1. Hf2ZrTiO8 (space group I-42m), +2% uniaxial strain along [110]: DFT-r2SCAN (remark: doubtful) electron band mass 2.47 m_0
2. NaHS (space group P2₁/m, no. 11): DFT-PBEsol cell volume per atom 16.4 Å3/atom
3. Hf₃Nb₅C₂N₆ (space group Amm2, no. 38), ε_biax = +1% in the (001) plane: PET-OMAD-S (machine-learned potential) ΔE vs. the undeformed cell 3.692 meV per atom, average in-plane normal stress (+ tensile, − compressive) 5.243 GPa
4. wurtzite AlN: DFT-PBE lattice constant a 3.129 angstrom, unit-cell parameter c 5.016 angstrom, density 3.201 g/cm^3, average nearest-neighbor distance 1.902 angstrom, shortest center-to-vertex distance in the Al coordination polyhedron 1.902 angstrom, longest Al–neighbour distance in the first coordination sphere 1.914 angstrom [experiment: a = 3.111, c = 4.98 Å, density = 3.26 g/cm³ (hexagonal, theoretical)]